DFT results

reaction of HF with Si(OH)2F–OSiH3 (model compound for SiO2) that cleaves the Si–O linkage in aqueous solution, no further explicit waters, etchant at 1 mol/L, an alternative to the lowest path found, associative path by ωB97M-V/SMD//B3LYP-D4 (remark: this method missed its lab check; the vibrations don't confirm a saddle) => Gibbs energy barrier at 25 °C (largest rise from the reactants or any minimum reached first) 98.6 kJ/mol
the gas-phase reaction Ga(iPr-amd) → Ga + iPr-amd, iPr-amd: N,N'-diisopropylacetamidinato by a collision-limit estimate on PBE0-D3(BJ) (remark: not checked against measurements) => log10 of an upper bound on the high-pressure rate constant in s⁻¹ (200 °C) -22.0, log10 of an upper bound on the high-pressure rate constant in s⁻¹ (300 °C) -15.2, log10 of an upper bound on the high-pressure rate constant in s⁻¹ (400 °C) -10.4
P_Mo substitutional defect at the coincidence-site interface of tetragonal-phase MoSi2(110) and Ti-terminated TiN(111), one solute atom per 0.71 nm², matched at 4:9 surface cells, rotated by 0.1°, TiN strained by 0.9% and 0.6% by DFT-PBEsol (remark: the same calculation in r2SCAN missed its lab check; an idealized interface, with no sites tried inside the TiN; the conductor would break within itself first) => Rice-Wang change in the work of separation per solute atom (negative if embrittling) (solute on the TiN fracture surface) -2.24 eV
orthorhombic Ni2Si (Pnma), C diffusing interstitially, in the fastest direction, along [010], under 1 bar each of CH4 and H2, as if the solution stayed dilute and no compound formed by r²SCAN + harmonic transition-state theory (remark: not checked against measurements) => log10 of the permeability in atoms/(m s) (100 °C) -35.5, log10 of the permeability in atoms/(m s) (400 °C) -7.5, log10 of the permeability in atoms/(m s) (800 °C) 5.8
polar orthorhombic (Pca21) HfO2 with Ti on 6.25% of the cation sites, (001) film at -3% biaxial strain, one quasi-random Hf30Ti2O64 cell, uniform polarization reversal with the polar and spacer layers swapping roles by r²SCAN+rVV10 (remark: not checked against measurements) => switching barrier 95.9 meV per formula unit, energy of the reversed state relative to the start, with the dopants left in place 0.0 meV per formula unit, spontaneous polarization (half the charge switched along c) 65.1 μC/cm²
gas-phase ligand exchange Ir(acac)(CO)2 + Al(CH3)3 → Ir(CH3)(CO)2 + Al(acac)(CH3)2, acac: acetylacetonate by transition-state theory with Eckart tunneling on ωB97M-V//ωB97X-D3(BJ) (remark: not checked against measurements; overstated, as the saddle lies below the reactants) => log10 of the rate constant in cm³ molecule⁻¹ s⁻¹ (100 °C, high-pressure limit) -14.2, log10 of the rate constant in cm³ molecule⁻¹ s⁻¹ (200 °C, high-pressure limit) -14.4, log10 of the rate constant in cm³ molecule⁻¹ s⁻¹ (300 °C, high-pressure limit) -14.5, log10 of the rate constant in cm³ molecule⁻¹ s⁻¹ (400 °C, high-pressure limit) -14.5
gas-phase electron-impact dissociative ionization e + CuHCl → CuCl⁺ + H + 2e by PBE0-D3(BJ)//ωB97X-D3(BJ) (remark: not checked against measurements) => thermochemical threshold energy at 0 K 11.42 eV
4H-SiC (P63mc) with a substitutional Sn concentration of 3.0×10²¹/cm³ (6.25% of Si lattice sites), periodic array of neutral dopants, site beside 4 C (hexagonal), at the undoped r2SCAN lattice, site symmetry 3m, no spin-orbit coupling by DFT-r2SCAN (remark: not checked against measurements; another form is close in energy, and other methods may prefer it) => band velocity relative to the undoped band's (corrected for the array's band folding, conduction band, at the level that one electron per dopant would reach) 0.96, spectral weight kept by the unfolded band (conduction band, at the level that one electron per dopant would reach) 94 %, share of the band on Sn (conduction band, at the level that one electron per dopant would reach) 3.4 %, share of the band on the replaced atom before doping (conduction band, at the level that one electron per dopant would reach) 4.6 %
uncovered (111) face of rhodium, intact adsorbed AlHMe2, coverage 1.01 per nm² by r²SCAN on r²SCAN+rVV10 geometries (remark: at best metastable, as a reacted form is lower) => work function with the adsorbate 4.70 eV
α-quartz SiO2 (P3221), As on Si's site next to interstitial O, in its lowest form at each charge by DFT-HSE06 (remark: not checked against measurements) => lowest principal value of the elastic dipole (positive if it expands the crystal) (charge -1, Fermi level at the valence band top) -0.9 eV, middle principal value of the elastic dipole (positive if it expands the crystal) (charge -1, Fermi level at the valence band top) 7.3 eV, highest principal value of the elastic dipole (positive if it expands the crystal) (charge -1, Fermi level at the valence band top) 9.8 eV
tin–thallium neutral-atom pair in isolation, lowest electronic state found, relative to the separate atoms by scalar-relativistic CCSD(T) (remark: not checked against measurements) => interaction energy (0.9 Å apart) 547.6 eV, interaction energy (1 Å apart) 350.4 eV, interaction energy (1.1 Å apart) 226.0 eV
InGaZnO4 in a low-density amorphous state at 5.24 g/cm³, Zn atom (bonded to 4 O; 3.81 Å from the defect) at an O vacancy (charge +2; the missing O was bonded to 1 In, 1 Ga and 1 Zn; nearest metals Zn at 2.2 Å, Ga at 3.0 Å, Zn at 3.4 Å, In at 3.4 Å and Zn at 3.4 Å) by HSE06 on r²SCAN geometries (remark: such values missed their lab check; a learned potential made the glass; the structure isn't a minimum in HSE06; includes a lasting rearrangement of the glass; the sign means little, as η is near 1) => quadrupole coupling C_Q of ⁶⁷Zn -18.8 MHz
tetragonal HfSiO4 (I41/amd), Sb incorporated on the Hf sublattice, charge -1, atom: Si with 4 O at 1.61 to 1.63 Å, 3.0 Å from the defect by HSE06 ΔSCF on r²SCAN geometries (remark: such values missed their lab check; the frozen core may make Si's shifts 10 to 20% too large) => core-level Si 2p binding-energy shift (relative to the perfect crystal) -0.51 eV
hydroxylated wurtzite ZnO(0001), with 5.6 bridging OH per nm², Cl atom (in BCl; bonded to B) of reacted BCl3 (split into BCl (on O) and 2 × Cl (on Zn)), coverage 0.92 per nm² by r²SCAN on r²SCAN+rVV10 geometries (remark: the slab has an unscreened polarization field; other products may be lower) => Bader charge of Cl (ground state) -0.74 e, Bader charge of Cl (with the core hole, counting its charge) 0.06 e, adsorbate's gain of Bader electrons with the core hole (which overstates the charge transfer) 0.25
gas-phase reaction BiCl2(hmds) → BiCl2 + hmds, hmds: bis(trimethylsilyl)amido by a collision-limit estimate on ωB97M(2)//PBE0-D3(BJ) (remark: not checked against measurements) => log10 of an upper bound on the high-pressure rate constant in s⁻¹ (200 °C) -9.3, log10 of an upper bound on the high-pressure rate constant in s⁻¹ (300 °C) -4.1, log10 of an upper bound on the high-pressure rate constant in s⁻¹ (400 °C) -0.4
cyclo[CH(SiI2)CHCHCHCH]* → cyclo[CH(SiI)CHCHCHCH]* + I* on the Si-terminated (111) surface of NiSi2 by RPBE//rev-vdW-DF2 (remark: not checked against measurements) => reaction energy (each species adsorbed separately) -0.17 eV
pristine Co(0001) compared to a-SiO2 with a surface OH density of 4.1 per nm², initial uptake of bis(cyclopentadienyl)cobalt after the inhibitor bis(dimethylamino)dimethylsilane (100 Pa; a layer with a one-molecule gap in each cell wherever it stays, which leaves Co(0001) with none), precursor at 10 Pa by transition-state theory on r²SCAN+rVV10 (no better than guessing on published processes) (remark: this method missed its lab check on sticking probabilities; first steps on ideal surfaces, not a film's selectivity; one patch of a glass that a learned potential made; the slab has a lower form; this approach missed its lab check on selectivity; uptake on Co(0001) may be too high; uptake on SiO2 is rough) => log10 of the uptake rate on Co(0001) over that on SiO2 (150 °C) 14.3, log10 of the uptake rate on Co(0001) over that on SiO2 (250 °C) 12.5, log10 of the uptake rate on Co(0001) over that on SiO2 (350 °C) 11.3
gaseous BiCl2(OtBu) by PBE0-D3(BJ) => dipole moment 2.71 D, HOMO energy -8.08 eV, theoretical HOMO-LUMO gap 6.28 eV, zero-point energy 334.8 kJ/mol, standard entropy at 298 K 459 J/(mol K), harmonic wavenumber of the strongest infrared band 961 cm-1
diamond cubic Si (Fd-3m), complex formed by a substitutional Sb dopant and an interstitial Cl atom, net spin 0 μB at charge +2 and 1 μB at charge +1 by DFT-HSE06 (remark: one charge is never the lowest (negative U); the pair isn't bound at some charges; such energies were too low in their lab check) => vertical photoionization energy (electron release from charge +1) 0.74 eV, vertical emission energy if radiative (hole capture at charge +1) 0.40 eV
monocation [In(C4H5NO4)(H2O)4]⁺ in water solution, capped trigonal prismatic, singlet, ligand bound by 1 amine N and 2 carboxyl O; ligand, in any protonation state: iminodiacetate by B3LYP-D4/C-PCM with no outer waters => shortest bond length from In to the ligand's carboxyl O 2.186 Å, longest bond length from In to the ligand's carboxyl O 2.203 Å, bond length from In to the ligand's amine N 2.328 Å, shortest bond length from In to water 2.272 Å, longest bond length from In to water 2.307 Å
gas-phase negative ion formation via e⁻ + CoCl(NH2) → Co(NH2)⁻ + Cl by B2GP-PLYP-D3(BJ)//ωB97X-D3(BJ) (remark: not checked against measurements; an electronic state is unsure) => thermochemical threshold energy at 0 K 3.65 eV
the gas-phase dissociative electron attachment e⁻ + AlMe2(Me-amd) → AlMe(Me-amd) + CH3⁻, Me-amd: N,N'-dimethylacetamidinato by B2GP-PLYP-D3(BJ)//ωB97X-D3(BJ) (remark: not checked against measurements) => thermochemical threshold energy at 0 K 3.64 eV
Re(0001) with 1.0 Cl/nm² on the terrace, etch step *Re + *Cl → ReCl(g) (the Re is an adatom, and takes Cl from the terrace), 1.05 nm² cell by r²SCAN+rVV10 => zero-point correction to the activation barrier -0.02 eV
dissociative electron ionisation of an isolated MoO2(NH2) molecule giving neutral MoO(NH2), O⁺ and 2 outgoing electrons by PBE0-D3(BJ)//ωB97X-D3(BJ) (remark: not checked against measurements) => thermochemical threshold energy at 0 K 20.20 eV
H3PO4-assisted Si(NH2)2F-NH2 + H2O reaction (aqueous Si–N cleavage, silicon nitride cluster model), 3 further explicit waters, etchant at 1 mol/L, associative path by r²SCAN-D4/SMD//B3LYP-D4 (remark: this method missed its lab check; ωB97M-V's Si-N barriers are far below those from measured etch rates) => Gibbs energy barrier at 25 °C (largest rise from the reactants or any minimum reached first, even off the path) 93.0 kJ/mol, log10 of the Eyring rate per bond in s⁻¹ (25 °C, 1 mol/L of etchant) -3.5
clean (0001) facet of Ru, bis(ethylcyclopentadienyl)ruthenium adsorbed on a full inhibitor layer of thiophene (bound by thiophene → C4H4S*; 2.5 per nm²), less one molecule per cell,, 1.57 nm² cell, gas at 10 Pa by transition-state theory on rev-vdW-DF2//r²SCAN+rVV10 (remark: not checked against measurements; with estimated vibrations) => log10 of the equilibrium fractional coverage by the intact molecule, ignoring reactions (250 °C) -5.4
amorphous phase of In-Ga-Zn-O with 3:1:1 cation stoichiometry, O atom (of a hydroxyl; neighbours Zn at 1.95 Å (which has 4 O), Zn at 2.03 Å (4 O), In at 2.18 Å (5 O); H at 0.969 Å; 0.97 Å from the defect) at interstitial H (charge -1; as a hydroxyl; nearest metals Zn at 2.3 Å, Zn at 2.5 Å, In at 2.5 Å, In at 2.8 Å and Ga at 3.0 Å) by LAK on r²SCAN geometries (remark: such values missed their lab check; a learned potential made the glass; metals trap two of the electrons, and in HSE06 such forms are almost never as stable as charge +1; includes a lasting rearrangement of the glass) => quadrupole coupling C_Q of ¹⁷O -6.58 MHz, field-gradient asymmetry η 0.13
gas-phase electron-impact dissociative ionization e + AsOBr → AsO⁺ + Br + 2e by r²SCAN-D4//ωB97X-D3(BJ) (remark: not checked against measurements) => thermochemical threshold energy at 0 K 11.52 eV
hydroxylated m-ZrO2(-111) with 4.5 bridging OH/nm², reaction O-[C4H12NSi]* + HfCl4 → O-HfCl3* + [C4H12NSi]Cl* at a full inhibitor layer of bis(dimethylamino)dimethylsilane (bound by SiMe2(NMe2)2 + H* → SiC4H12N* + C2H7N; 2.3 per nm²), less one molecule per cell,, 1.33 nm² cell by ωB97M-V//r²SCAN+rVV10 (remark: not checked against measurements) => transition-state energy (relative to the separated reactants) -1.12 eV, activation barrier (from the adsorbed state) 2.46 eV, reaction energy (from the separated reactants to the adsorbed products) -2.07 eV
gas-phase ion-pair formation e⁻ + Y(iPr-fmd) → Y⁺ + iPr-fmd⁻ + e⁻, iPr-fmd: N,N'-diisopropylformamidinato by PBE0-D3(BJ)//ωB97X-D3(BJ) (remark: not checked against measurements; a ground state's spin is unsure) => thermochemical threshold energy at 0 K 8.88 eV
amorphous In-Ga oxide (In:Ga = 1:2), Ga atom (neighbours O at 1.89, 1.91 and 2.02 Å; H at 1.79 Å; nearest metal In at 2.79 Å; 1.54 Å from the defect) at an O vacancy holding one H (charge -1; as H on metal; the missing O was bonded to 2 In and 1 Ga; nearest metals Ga at 1.5 Å, In at 2.0 Å, In at 2.4 Å, Ga at 3.0 Å and Ga at 3.4 Å) by LAK on r²SCAN geometries (remark: such values missed their lab check; a learned potential made the glass; metals trap two of the electrons, and in HSE06 such forms are almost never as stable as charge +1) => quadrupole coupling C_Q of ⁷¹Ga 14.0 MHz, field-gradient asymmetry η 0.66
calcium and germanium co-doped GaN, rocksalt phase, at 8.33% and 8.33% of the cation sites, respectively, stress-free, one quasi-random Ga40Ca4Ge4N48 cell by HSE06 on r²SCAN+rVV10 geometries (remark: this method missed its lab check) => theoretical band gap (counting any defect levels) 2.24 eV